DFT results

Crystal & Space group & System & Functional & Remark & Result \\
\hline
MoWZr₂S₈ & #25 & - & LDA & - & density of states within about 0.4 eV of the Fermi level 0.577 states/eV per atom \\
TiFe2In & P4/mmm & spins parallel & r2SCAN & - & density of states within about 0.4 eV of the Fermi level 0.689 states/eV per atom; spin polarisation near the Fermi level -32.87 %; largest spin moment on one atom 2.619 μB \\
AgAu2Al3In & Amm2 & on the lattice of AgCu2Al3In & PBEsol & - & density of states within about 0.4 eV of the Fermi level 0.361 states/eV per atom \\
Ca2LaYAl4Si4 & C2/m & - & WC & - & density of states within about 0.4 eV of the Fermi level 0.417 states/eV per atom \\
CoAu6Al & P4/mmm & - & PBEsol & not the ground state; doubtful & density of states within about 0.4 eV of the Fermi level 0.730 states/eV per atom \\
Sn₄ReNb₃W₄ & #38 & - & SG4 & - & density of states within about 0.4 eV of the Fermi level 0.570 states/eV per atom \\
Pt₃CoFe₂ & #65 & at 20 GPa & r2SCAN & - & density of states within about 0.4 eV of the Fermi level 0.603 states/eV per atom; spin polarisation near the Fermi level -49.62 %; largest spin moment on one atom 3.217 μB \\
Sn₅Mn₁₂ & #155 & on the lattice of Mn12Ge5 & PBEsol & - & density of states within about 0.4 eV of the Fermi level 1.102 states/eV per atom; spin polarisation near the Fermi level 24.45 %; largest spin moment on one atom 1.514 μB \\